Simulation summary

trigonal Ga2Co2Ge (P-3m1, No. 164) (partner: Pt(111)) was studied in r²SCAN, where its r²SCAN adhesion energy per unit area on platinum (111) equals 3.32 J/m², its adhesion-to-cohesion ratio for contact with platinum (111) at the r²SCAN level equals 0.97 and its interface energy γ_int with the (111) face of platinum from r²SCAN equals -0.14 J/m².